When SiH2I2 adsorbed on Si-terminated MnP-type RhSi(011) (axes b < a < c) precovered with 4.4 PF3 per nm² (1.58 nm² surface supercell) is calculated with rev-vdW-DF2 (remark: this method missed its lab check on clean surfaces), the adsorbate binding energy (negative = attractive) is -0.36 eV.